DFT results

compound, space group, theory, mean atomic volume [Å³/atom]
tetragonal Ca4Sb2N, "I4/mmm, tetragonal", PET-OMAD-S (machine-learned potential), 25.4